Simulation summary

unsupported 6-cation-layer HfO₂ (100) slab cleaved from the antipolar Pbca phase, orientation given for a 10.0 × 5.2 × 5.0 Å bulk cell, excess oxygen bound as peroxide, 1 O per 26 Å² cell on each surface
functional: LDA on r²SCAN+rVV10 geometries
remark: not checked against measurements; the bare film is only metastable
ΔE per O added as peroxide (from bare film + O₂, ΔE < 0 favourable): -0.039 eV

reaction Ti(N(CH3)2)Cl* → Ti(N(CH3)2)* + Cl* on Si/Ti-terminated C54-TiSi2(131) (axes a < b < c)
functional: RPBE//rev-vdW-DF2
remark: this method puts whole depositions too far uphill
energy change of the surface reaction, each species adsorbed on its own: 1.04 eV